First-principles data

r2SCAN meta-GGA gives a Si vacancy near the interface of SiO2 on 4H-SiC(1-100) (2.8 Å into the 4H-SiC from interface 1, at a site bonded to 4 C) (remark: one site in one model; one charge is only metastable; the same calculation in HSE06 missed its lab check) a -3/-4 CTL referenced to the 4H-SiC VBM of 3.13 eV.
HISS predicts that a near-interfacial C_i defect in the Al2O3-on-4H-SiC(0001) structure (Al2O3/4H-SiC(000-1) C-face interface 2, 4.0 Å into the amorphous Al2O3, neighbours 1 Al, 2 O at q = +2 and 5 Al at q = -4) (remark: one site in one model; a metastable level in HSE06; includes a wider rearrangement of the stack; not converged with the cell's size; its depth differs with its charge; the same calculation in HSE06 missed its lab check) has a -1/-2 CTL referenced to the 4H-SiC VBM of 2.53 eV and a -2/-3 CTL referenced to the 4H-SiC VBM of 2.53 eV.